6-layer stack of BN in Ab Bc Ab Bc Ca Ab stacking, site order: bottom to top, uppercase = anion; r²SCAN+rVV10 (remark: not checked against measurements); interlayer binding energy per interface 21.71 meV/Å^2
6L-WSe₂, AbA CaC AbA CaC AbA BcB stacked, site order: bottom to top, uppercase = anion; optB86b-vdW (remark: not checked against measurements; sensitive to the choice of valence shells); interlayer binding energy per interface 24.84 meV/Å^2